First-principles data

We ran r²SCAN on LaPdIn [Pnma] and found that its DOS at EF is 0.50 per eV per atom. We ran r²SCAN on Ca3CuZn2 [Pnma] and found that its DOS at EF is 0.65 per eV per atom. When Y4P2Te [R-3m] is calculated with r²SCAN+rVV10, the DOS at EF is 0.41 per eV per atom. When Co4Ni3 [Immm] is calculated with r²SCAN, the DOS at EF is 0.75 per eV per atom. When Mo₃Cr₃B₄ [Amm2] is calculated with r²SCAN, the DOS at EF is 0.50 per eV per atom. When HfVGaN [P-3m1] is calculated with r²SCAN, the DOS at EF is 0.33 per eV per atom. When Tm₅Ir₄Si₁₀ [P4/mbm] is calculated with r²SCAN, the DOS at EF is 0.34 per eV per atom. We ran r²SCAN on Mg₂Pd₂₁P₆ [Fm3̄m] and found that its DOS at EF is 0.28 per eV per atom.